## BAs (space group F-43m), in biaxial tension in (111), equal strains in the plane, free along its normal
r²SCAN results
biaxial elastic modulus M at small strain: 377 GPa

## aqueous Ge-Si scission with HF as the etching species (GeH2(SiH3)-SiH3 cluster for SiGe), adduct-free direct pathway, 1 M etchant, 4 added explicit waters
PBE0-D3(BJ)/SMD//B3LYP-D4 results
remark: this method missed its lab check
ΔG of the reactant complex vs. separated reactants (25 °C): 29.6 kJ mol⁻¹
ΔG(TS) vs. isolated reactants at 25 °C (Ge–F formation, Ge–Si scission, 4 H transfers): 173.2 kJ mol⁻¹
Gibbs energy ΔG of the post-reactive complex relative to the reactants at infinite separation (25 °C): 46.0 kJ mol⁻¹

## one W atom adsorbed on a freestanding 1H-MoS2 monolayer bearing one upper-surface V_S, at 6% biaxial tension
r²SCAN+rVV10 results
remark: this method missed its lab check
saddle-point energy for permeation through the sheet, relative to an adatom on the pristine sheet: 0.65 eV

## monoclinic HfO2 (space group P21/c), Ba on Hf's site next to Zr on Hf's site, charge -1, spin 1/2, about C1 symmetry, nucleus: Hf with 7 O at 2.04 to 2.21 Å, 2.16 Å from the atom with the most spin
PBEsol on HSE06 geometries results
remark: this charge is never the stable one; the isotropic part lacks core polarization
isotropic hyperfine coupling constant of ¹⁷⁷Hf: -8.51 MHz
axial part (A∥ − A_iso)/2 of the ¹⁷⁷Hf hyperfine tensor: -0.40 MHz

## hexagonal NbSi2 (space group P6222), complex of a Nb vacancy defect and an interstitial B atom, in a hole beside the vacant site
PBEsol + defect scattering theory results
remark: not checked against measurements
direction-averaged residual resistivity per atomic percent in the dilute limit: 78.6 μΩ cm per at.%

## reaction Al(CH3)3Cl* + ZrCpCl2* → Zr(CH3)CpCl2* + Al(CH3)2Cl* on Al-terminated D023-ZrAl3(110)
optB88-vdW//rev-vdW-DF2 results
remark: the same calculation in rev-vdW-DF2 missed its lab check
barrier height from the separately adsorbed reactants: 1.00 eV

## amorphous phase of CaMgSi2O6, reaction Ca-O + HF → Ca-F + H-O of one molecule with one Ca-O bond, at one 2.29 Å bond picked for a low transition state, with the attacked Ca bonded to 7 O, and the leaving O to 1 Si, 1 Mg and 1 Ca at angles of 93° and 143° to the bond
r²SCAN+rVV10 results
remark: this method missed its lab check on reaction energies; a learned potential made the glass; other bonds change too; the search is unsure in glasses with a metal; the molecule falls apart with no barrier; includes a lasting rearrangement of the glass
E(product) − E(empty glass) − E(free molecule): -1.71 eV

## reaction Ti(N(CH3)2)2Cl2* → Ti(CH3NCH2)(N(CH3)2)Cl2* + H* on Si/Ti-terminated Ti5Si3(0001)
r²SCAN+rVV10//rev-vdW-DF2 results
remark: this method puts whole depositions too far uphill; run without spin, with rev-vdW-DF2's change with spin added; the program warned about an electronic state
reaction energy E_rxn, non-interacting separate adsorbates: -1.22 eV

## 1L In2Se2Te (α-In2Se3 prototype, bottom→top Se-In-Se-In-Te), top-tetrahedral reversed form strained to the lattice of the bottom-tetrahedral polar form
GGA-PBEsol results
remark: not checked against measurements
electrostatic potential jump across the slab, top minus bottom vacuum: 1.392 V

## ZrN (space group Fm-3m), Br migration by the interstitial mechanism, at rest Br takes a site of N and pushes that atom out
PBEsol + harmonic transition-state theory on rescaled r²SCAN geometries and vibrations results
remark: not checked against measurements; the small cell strains the interstitial, raising its energy; the small cell strains the saddle, raising its energy; most of the impurity would be trapped at vacancies, so a measured diffusivity would be lower
log10 of the diffusion coefficient in m²/s at 100 °C: -44.7
log10 of the diffusion coefficient in m²/s at 400 °C: -28.0
log10 of the diffusion coefficient in m²/s at 800 °C: -20.2
diffusion activation energy Q (from the slope of the Arrhenius plot at 400 °C): 2.78 eV
log₁₀[D₀/(m² s⁻¹)] at 400 °C: -7.2

## S-substituted beta-Ga2O3 (C2/m, O-site fraction 1.11%, dopant concentration 6.3×10²⁰ cm⁻³), neutral-dopant supercell, site adjacent to 3 Ga atoms (1 on tetrahedral sites), cell held at the pristine r2SCAN lattice, spin-orbit coupling omitted
LAK on r²SCAN geometries results
remark: not checked against measurements
calculated mean energy of the in-gap dopant band (VBM = 0): 0.30 eV
calculated E_bottom(in-gap impurity band) − E_V: 0.18 eV
calculated E_top − E_VBM for the impurity band in the gap: 0.43 eV
degree of filling of the impurity band in the forbidden gap: 100 %
dopant (S) contribution to the in-gap defect band: 29 %
proportion of the impurity-induced gap states on the sulfur atom's nearest neighbours: 6 %

## a-In-Ga-O (cation ratio In:Ga = 2:1), Ga atom (bonded to 6 O; 3.72 Å from the defect) at an O vacancy holding one H (charge +1; as H on metal; the missing O was bonded to 4 In; nearest metals In at 2.2 Å, In at 2.2 Å, In at 2.4 Å, In at 2.6 Å and In at 3.6 Å)
r²SCAN results
remark: such values missed their lab check; a learned potential made the glass
quadrupole interaction constant C_Q of the ⁷¹Ga nucleus: -12.1 MHz
quadrupolar asymmetry parameter η_Q: 0.74

## cubic BN (F-43m) with a 1.56% Se fraction on the N sublattice (1.3×10²¹ cm⁻³), periodic dopants in the neutral charge state, lattice vectors of the r2SCAN-relaxed undoped host, spin-orbit effects omitted
LAK on r²SCAN geometries results
remark: not checked against measurements
Fermi level position above the CBM (pristine host, same electron density, compensating jellium): 0.468 eV

## wurtzite GaN, interstitial Rh atom, charge 0, spin 1/2, about C1 symmetry, nucleus: Ga with 4 N at 1.91 to 1.95 Å, 4.16 Å from the atom with the most spin
PBEsol on HSE06 geometries results
remark: the isotropic part lacks core polarization
Fermi contact term for ⁶⁹Ga: 67.7 MHz
anisotropic part (A∥ − a_iso)/2 of the ⁶⁹Ga hyperfine interaction: 5.27 MHz

## a-In–Ga–Zn–O with cation ratio In:Ga:Zn = 1:2:1, Ga atom (bonded to 4 O; 2.81 Å from the defect) at an O vacancy with one H 3.9 Å away (charge -1; as H on metal; the missing O was bonded to 1 In and 2 Ga; the metals nearest to the vacant site are In at 1.4 Å, Ga at 1.7 Å, Zn at 2.2 Å, Ga at 2.8 Å and Zn at 3.6 Å)
HSE06 on r²SCAN geometries results
remark: such values missed their lab check; a learned potential made the glass; metals trap two of the electrons, and in HSE06 such forms are almost never as stable as charge +1
quadrupole interaction constant C_Q of the ⁷¹Ga nucleus: 27.1 MHz

## beta-Ga2O3, complex of an O vacancy defect and Al substituting for Ga, CN(O site) = 3 Ga at 1.91 Å on average, CN(Ga site) = 6 O at 2.00 Å on average, total moment 1 μ_B in the +1 charge state and 0 μ_B in the 0 charge state, using the metastable structure of the 0 charge state
DD-r²SCAN results
remark: one charge is never the lowest (negative U); the pair isn't bound at some charges; the host also self-traps holes; such values missed their lab check
vertical luminescence energy for valence-band hole capture, initial defect charge 0: 1.60 eV
E_opt (vertical), hole photoionization to the valence band from charge +1: 5.02 eV

## an SnS-type monolayer of SiSe, in a form with the polar displacement along the diagonal, on its own relaxed lattice
GGA-PBEsol results
remark: not checked against measurements; the gap closes away from the polar form, so it's sensitive to the k-mesh; the gap closes, so it's sensitive to the k-mesh
energy referenced to the polar state: 15.02 meV per 4-atom cell

## a-In-Ga-O (cation ratio In:Ga = 1:1), O atom (bonded to 3 In and 1 Ga at 1.87 to 2.60 Å), non-defective cell, melt-quench realization 8
r²SCAN with semicore states results
remark: such values missed their lab check; a learned potential made the glass
NQCC C_Q for ¹⁷O: 3.55 MHz

## crystalline Cu4(O2CCF3)4, molecular crystal, sp. gr. P21/c, Z_prim = 4, one ordered configuration of the disordered crystal
rev-vdW-DF2 results
⟨Cu–O⟩: 1.882 angstrom
average bridged Cu–Cu distance: 2.672 angstrom
smallest intermolecular F–C separation: 2.68 angstrom
smallest intermolecular F–O separation: 2.77 angstrom
closest intermolecular O···O contact: 2.93 angstrom
closest intermolecular Cu···Cu contact: 3.30 angstrom

## Ti substituting for W adjacent to V_Se in free-standing monolayer 2H-WSe2
dielectric-dependent range-separated hybrid r²SCAN results
remark: a charge is only barely stable; such values missed their lab check
transition level ε(+/0) measured from the VBM: 0.14 eV
transition level ε(+/0) measured down from the CBM: 2.44 eV
ε(+1/0) − E_vac: -5.63 eV

## beta-Si3N4 (space group P63/m), Mg on Si's site next to Ti on Si's site, net spin 1 μB at charge +1 and 0 μB at charge 0
HSE results
remark: such energies were too low in their lab check
vertical luminescence energy for conduction-band electron capture, initial defect charge +1: 4.77 eV
E_opt (vertical), hole photoionization to the valence band from charge +1: 1.00 eV

## alpha-quartz GeO2 (space group P3121), Si on Ge's site next to Y on Ge's site, charge 0, spin 1/2, about C1 symmetry
HSE results
remark: a lower, rearranged state exists
spin population summed over all Ge atoms: -0.01 electrons
spin population summed over all O atoms: 1.02 electrons
spin population summed over all Si atoms: 0.00 electrons
spin population summed over all Y atoms: -0.01 electrons

## cubic C (space group Fd-3m), Mo substitutional, charge +1, spin 1/2, about C2v symmetry, nucleus: C with 4 C at 1.52 to 1.55 Å, 3.97 Å from the atom with the most spin, mean of 4 alike
r²SCAN on HSE06 geometries results
remark: in a test radical the isotropic part was over 25% off the all-electron value
isotropic ¹³C hyperfine coupling constant: 1.79 MHz
b(¹³C) (where A∥ = a + 2b): 0.54 MHz

## a-Ga-Zn-O (cation ratio Ga:Zn = 1:5), O atom (bonded to 4 Zn; 2.88 Å from the defect) at an O vacancy holding one H (charge -1; as H on metal; the missing O was bonded to 5 Zn; nearest metals Zn at 2.0 Å, Zn at 2.0 Å, Zn at 2.2 Å, Zn at 2.4 Å and Zn at 2.5 Å)
r²SCAN results
remark: not checked against measurements; a learned potential made the glass; it may ionize in a larger cell; metals trap two of the electrons, and in HSE06 such forms are almost never as stable as charge +1; without the cell's charged background, about 0.2 eV higher per unit of positive charge; with the core hole its sign may differ
initial-state oxygen 1s core-electron binding energy minus its mean value in the film without defects: 0.04 eV
O 1s binding energy shift in the initial-state approximation, relative to the same atom without the defect: -0.12 eV

## amorphous In-Ga-Zn oxide (In:Ga:Zn = 1:3:6), O atom (bonded to 1 In and 2 Zn at 1.92 to 2.02 Å), defect-free, quenched sample 7
LAK on r²SCAN geometries results
remark: such values missed their lab check; a learned potential made the glass
NQCC C_Q for ¹⁷O: 5.04 MHz

## H_O in a-InYO (In:Y = 5:1), two H–In bonds (1.88 Å, 2.24 Å), first O neighbour of H at 2.71 Å, defect in the +1 charge state
r²SCAN results
remark: a learned potential made the glass; this method's wavenumbers just missed their lab check
harmonic ν_max of H: 1317 cm^-1
q_Bader(H): -0.48 e

## aqueous-phase B–O hydrolysis of the borosilicate glass model B(OH)2–OSi(OH)3 with H3O⁺ as the acid, 6 additional explicit water molecules, 1 M etchant, associative mechanism
r²SCAN-D4/SMD//B3LYP-D4 results
remark: this method missed its lab check; probably too high, as the hydronium must stay beside the bond
ΔG‡ at 25 °C (maximum rise in G from the reactants or any prior minimum): 45.4 kJ mol⁻¹
log10 of the pseudo-first-order Eyring rate constant per bond in s⁻¹ at 25 °C and 1 mol/L etchant: 4.8

## aqueous [Cu(C9H6NO)(H2O)4]⁺, octahedral, doublet, ligand bound by 1 phenolic O and 1 ring N; ligand, in any protonation state: 8-hydroxyquinolinate
ωB97M-V/SMD//B3LYP-D4 with no outer waters results
WBO(Cu–O, ligand phenolic): 0.27
Cu–ligand Wiberg bond order (ring N donor): 0.24
Cu–O_w Wiberg bond index (min): 0.06
WBI_max(Cu–OH₂): 0.15

## clean monoclinic ZrO2(001), ordered monolayer of the amine C18H39N (R-NH2 → RNH2*, R = octadecyl)
BEEF-vdW on rev-vdW-DF2 geometries results
remark: not checked against measurements; the surface may rebuild to a lower form; a small difference, which magnifies errors; at one density or more, includes a rearrangement of the surface
ΔE per added molecule (2.48 → 3.73 molecules/nm², ΔE < 0 favorable): -2.3 eV

## Ir interstitial in a-SiOCN with 11% H, ensemble mean over amorphous models, lowest-energy site in each
HSE06 on r²SCAN geometries results
remark: not checked against measurements; the glass is a bond-switching model
transition level ε(2+/+) measured from the VBM: 0.45 eV
transition level ε(+/0) measured from the VBM: 1.90 eV
transition level ε(0/−) measured from the VBM: 3.21 eV

## reaction MoO2(acac)2* → MoO2(CH3C(O)CC(CH3)O)(acac)* + H* on Mo(110) precovered with 24.0 B per nm², 1.75 nm² cell, acac: acetylacetonate
harmonic transition-state theory on RPBE//rev-vdW-DF2 results
remark: the barrier may be too high, as the path starts above the reactants' lowest state; the search may have missed a lower arrangement of the layer; may be too fast, as any rise to the separated fragments isn't counted
log10 of the probability of reaction per surface impingement from the gas at 300 °C: -13.9

## the reaction Si2H6* → SiH3SiH2* + H* on Si-terminated IrSi(011) (axes b < a < c) precovered with 5.1 F per nm², 1.57 nm² cell
rev-vdW-DF2 results
remark: this method missed its lab check on clean surfaces' barriers; a bond is so stretched that an adsorbate may be little more than its pieces
reverse barrier height, E_b,rev, from products at infinite separation on the surface: 1.92 eV